Calculated properties

compound & system & method & remark & TS energy shift, covered minus clean surface, gas-referenced [eV] \\
\hline
CH$_{3}$OH* → CH$_{3}$O* + H* on Ru(0001) with 1.3 2,3-dimethylbutadiene molecules per nm² preadsorbed & 1.59 nm² cell, dmbd: 2,3-dimethylbutadiene & r²SCAN+rVV10//rev-vdW-DF2 & the same calculation in rev-vdW-DF2 missed its lab check on clean surfaces' barriers; the clean surface's cell may differ in width & -0.05 \\